According to DFT-HSE06, lithium calcium fluoride (Li2CaF4) [I422] has a calculated band gap of 9.87 eV.
According to G₀W₀@r2SCAN, before the exciton, potassium lithium magnesium telluride (KLiMgTe2) [I-4m2] has a calculated band gap by G0W0, before the exciton of 3.91 eV.